First-principles data

regular Si atom (as a self-trapping site) near the interface of SiO2 on Si(001) (model 3), 3.4 Å from interface 2 in a-SiO2, coordinated by 4 O; r2SCAN (remark: one site in one model; shallow levels aren't counted); stable charge across the gap of Si: 0.00 e
O vacancy with added NH near the interface of HfO2/SiO2 on Si(001) (model 2), 0.0 Å deep in Si, interface 1, top SiO2/Si(001) interface; TASK (remark: one site in one model; shallow levels aren't counted); stable charge across the gap of Si: 0.00 e